## monoclinic SSe2Zr (P21/m, no. 11)
r²SCAN+rVV10 results
linear pressure coefficient of Eg: -111 meV/GPa
calculated change in band gap per unit volumetric strain: 3.99 eV
calculated hydrostatic deformation potential of the lowest direct gap (dE/d ln V): 1.52 eV
bulk modulus of elasticity: 36.1 GPa

## NiCu7 (Fm-3m)
DFT (r2SCAN) results
per-atom electron population of the occupied Ni(3d) states: 9.0
occupied Ni 3d band centre relative to EF: -1.38 eV
per-atom electron population of the occupied Cu(3d) states: 9.8
occupied Cu 3d band centre relative to EF: -2.95 eV

## triclinic H6HgK2Zn2 (P-1, no. 2)
DFT (r2SCAN) results
enthalpy of formation: -0.17 eV per atom

## orthorhombic Ca2Ge3Zn2 (Cmcm, no. 63)
DFT (r2SCAN) results
ωp: 2.65 eV
√⟨v_F²⟩: 4.66 ×10⁵ m/s
ρ0 × λ: 37.9 ×10⁻¹⁶ Ω m²
minimum plasma frequency: 1.92 eV
largest principal value of ωp: 3.66 eV
ρ × λ (best axis): 22.6 ×10⁻¹⁶ Ω m²

## La5Sc4In4 (I4/m)
DFT (r2SCAN) results
average QTAIM charge of La: 1.07 e
average QTAIM charge of Sc: 0.96 e
average QTAIM charge of In: -2.23 e

## monoclinic AuGaY (C2/m, no. 12)
DFT (r2SCAN) results
CIELAB lightness L*: 76
a* coordinate in CIELAB color space: 2
CIELAB b*: 8
chroma in the CIE L*a*b* colour space: 8

## orthorhombic Ag5BS4 (Pmmn, no. 59)
DFT (r2SCAN) results
λ at the reflectance dip: 400 nm
reflectivity at the dip wavelength: 27 %

## Er2Sn2O7 (Fd-3m), 119Sn Mössbauer spectrum
DFT (r2SCAN) results
tin isomer shift referenced to SnO2 or CaSnO3: 0.11 mm/s
ΔEQ(Sn): -0.87 mm/s
electric field gradient Vzz at Sn: 10.5 ×10²¹ V/m²
Sn-site field-gradient asymmetry parameter: 0.00

## Y8RhZn2 (C2/m)
DFT (r2SCAN) results
average QTAIM charge of Y: 1.05 e
average QTAIM charge of Rh: -3.40 e
average QTAIM charge of Zn: -2.50 e

## LaCuI (P-3m1)
hybrid DFT (HSE06) results
calculated electronic band gap: 0.00 eV

## tetragonal BiCdCs (P4/nmm, no. 129)
r²SCAN+rVV10 results
closest Cd–Bi contact distance: 3.05 Å
closest Cs–Bi contact distance: 3.82 Å

## monoclinic C13H14N2O4 (P21, no. 4)
r²SCAN+rVV10 results
electron mass in a direction 5° away from the perpendicular to the b–c plane: 4.3 mₑ
electron effective mass me* along the b direction: 14 mₑ
electron m* at 5° relative to the c axis: 30 mₑ